DFT results

DFT-r2SCAN run on TaCoNi2 [Pmmn] finished: minimum Co–Ni interatomic distance = 2.49 Å, minimum Ta–Co interatomic distance = 2.55 Å
DFT-r2SCAN run on Mn2CuGa4 [I4/mmm] finished: magnetic moment per atom = 0.86 μB/atom
DFT-r2SCAN run on CaMnOSe [Pnma] finished: average QTAIM charge of Ca = 1.54 e, average QTAIM charge of Mn = 1.25 e, average QTAIM charge of O = -1.43 e, average QTAIM charge of Se = -1.36 e
DFT-r2SCAN run on Zr4C3N [Pm-3m] (remark: metallic, and in good metals electrons carry most of the heat) finished: electronic thermal conductivity LσT at 300 K (Wiedemann–Franz) = 42 W m⁻¹ K⁻¹, K/μ = 1.31, longitudinal sound velocity v_L = 8.50 km/s, v_t = 5.23 km/s, v_m = 5.77 km/s, T_D = 735 K, minimum phonon thermal conductivity = 1.9 W m⁻¹ K⁻¹
r²SCAN+U run on MnGe(SO4)3 [R3c] finished: rate of change of the band gap with pressure = 116 meV/GPa, calculated ∂E_g/∂(ln V) = -6.26 eV, calculated direct-gap volume deformation potential a_V = -6.38 eV, d ln μ/d ln V of the magnetic moment μ = 0.00, bulk modulus (K) = 54.1 GPa
r²SCAN+rVV10 run on La6SiP2Te3 [C2/m] finished: second-order elastic constant C11 = 147 GPa, second-order elastic constant C12 = 21.8 GPa, second-order elastic constant C13 = 28.4 GPa, second-order elastic constant C22 = 113 GPa, second-order elastic constant C23 = 61.8 GPa, second-order elastic constant C33 = 106 GPa
r²SCAN+U run on Y2VO5 [P212121] finished: yttrium 4d occupation number per atom = 1.1, normalized first moment of the occupied Y 4d projected density of states about the VBM = -3.91 eV, vanadium 3d occupation number per atom = 2.9, normalized first moment of the occupied V 3d projected density of states about the VBM = -3.77 eV, oxygen 2p occupation number per atom = 4.9, normalized first moment of the occupied O 2p projected density of states about the VBM = -3.51 eV
r²SCAN+U run on Fe2V2O7 [C2/m] finished: b-axis hole effective mass = 4.3 m0, hole effective mass along the a axis = 6.3 m0
DFT-HSE06 run on ZrSnSe4 [P2/m] finished: calculated energy gap = 0.00 eV
r²SCAN+rVV10 run on Sr3Ca2YTe6 [C2/m] finished: bulk modulus K = 43 GPa
DFT-r2SCAN run on Nb2Se2S [P21/m] finished: formation energy = -1.10 eV per atom
DFT-r2SCAN run on AgNiSnS4 [Imma] finished: atomic volume = 19.8 A^3/atom
DFT-r2SCAN run on NaSrYH6 [P3] finished: second-order elastic constant C11 = 80.4 GPa, second-order elastic constant C12 = 22.2 GPa, second-order elastic constant C13 = 18.6 GPa, second-order elastic constant C33 = 93.0 GPa, second-order elastic constant C44 = 35.4 GPa, second-order elastic constant C14 = -2.4 GPa
DFT-r2SCAN run on Cu6Au2Ge [P2/m] finished: atomic volume = 13.7 A^3/atom
DFT-HSE06 run on C18H17NO [P-1] finished: calculated energy gap = 4.32 eV
DFT-r2SCAN run on SrCuScSe3 [Cmcm] finished: electron effective mass = 0.78 m0